Crystal & Case & Method & Remark & Average Born effective charge of Ag along the a axis [e] & Average Ag Born charge Z* parallel to b [e] & Average Born effective charge of Ag along the c axis [e] & Average Born effective charge of Ta along the a axis [e] & Average Ta Born charge Z* parallel to b [e] & Average Born effective charge of Ta along the c axis [e] \\
\hline
AgTaO$_3$ (perovskite) & equilibrium R$\bar{3}$c lattice, pseudocubic axes a, b, c from shortest to longest & PBEsol on r2SCAN+rVV10 geometries & not checked against measurements & 1.43 & 1.43 & 1.44 & 8.81 & 8.81 & 8.83 \\